elementary step RuF2* + H* → RuF* + HF* on Al/Ru-terminated RuAl(110) by harmonic transition-state theory on optB88-vdW//rev-vdW-DF2 (remark: the same calculation in rev-vdW-DF2 missed its lab check on barriers; the saddle is only one stage's, and another may be higher; DFT didn't follow the whole path) => log10 of the forward rate constant in s⁻¹ (200 °C, per site at unit coverages) -3.4, log10 of the forward rate constant in s⁻¹ (300 °C, per site at unit coverages) -0.3, log10 of the forward rate constant in s⁻¹ (400 °C, per site at unit coverages) 1.9, log10 of the backward rate constant in s⁻¹ (300 °C, per site at unit coverages) 8.2
the reaction Ti(CH3CH(CH3)O)2* → Ti(CH3CH(CH2)O)(CH3CH(CH3)O)* + H* on Si/Ti-terminated C54-TiSi2(131) (axes a < b < c) by harmonic transition-state theory on rev-vdW-DF2 (remark: this method missed its lab check on barriers; the barrier may be too low, as DFT didn't follow the whole path) => log10 of the forward rate constant in s⁻¹ (200 °C) 4.8, log10 of the forward rate constant in s⁻¹ (300 °C) 6.1, log10 of the forward rate constant in s⁻¹ (400 °C) 7.0, log10 of the backward rate constant in s⁻¹ (300 °C, per site at unit coverages) 8.6
Si2H6* + Br* → SiH3SiH2* + HBr* on Si-terminated TaSi2(10-12) with a Br precoverage of 7.9 per nm², slab area 1.53 × 10⁻¹⁴ cm² per cell by harmonic transition-state theory on RPBE//rev-vdW-DF2 (remark: the surface itself rearranges; it may split as it lands; the layer rearranges into a higher form than its reference, and a lower one may exist; an adsorbed state may be short-lived; the layer has a lower arrangement that the search missed; the barrier may be too high, as the path starts above the reactants' lowest state; may include a further rebuilding of the surface) => log10 of the forward rate constant in s⁻¹ (200 °C, per site at unit coverages) -13.2, log10 of the forward rate constant in s⁻¹ (300 °C, per site at unit coverages) -9.1, log10 of the forward rate constant in s⁻¹ (400 °C, per site at unit coverages) -6.1
the reaction N2O* → N2* + O* on Ru(0001) precovered with 2.9 tmm per nm², 1.02 nm² cell, tmm: trimethylenemethane by harmonic transition-state theory on optB88-vdW//rev-vdW-DF2 (remark: the same calculation in rev-vdW-DF2 missed its lab check on clean surfaces' barriers; the saddle has no imaginary mode on a rigid slab; the saddle is mainly another motion than the bond's breaking) => log10 of the forward rate constant in s⁻¹ (200 °C) 11.2, log10 of the forward rate constant in s⁻¹ (300 °C) 11.6, log10 of the forward rate constant in s⁻¹ (400 °C) 11.9, log10 of the backward rate constant in s⁻¹ (300 °C, per site at unit coverages) -11.3, log10 of the reaction probability per collision from the gas (300 °C, if the layer doesn't block it) 0.0